* rearranged form of amorphous SiO2 with F, after replacing 2.8 O per nm² by 2 F each, removal of one surface atom as SiF4(g), 1.45 nm² cell: HSE06//r2SCAN+rVV10 (remark: not checked against measurements; an upper bound; one patch of a glass that a learned potential made) minimum removal energy over the sites sampled, any ligands coming from the surface 3.55 eV
* initially bare wurtzite ZnO(10-10), after replacing 4.5 O per nm² by 2 Cl each, removal of one surface atom as ZnCl2(g), 1.34 nm² cell: HSE06//r2SCAN+rVV10 (remark: not checked against measurements; a rebuilt layer, which a real surface needn't reach; an upper bound) minimum removal energy over the sites sampled, any ligands coming from the surface 1.79 eV